First-principles data

When CsKSn2O3 (C2) is calculated with HSE, the isotropic aggregate VS is 1.710 km s⁻¹ and the Debye temperature from elastic constants is 194.4 K.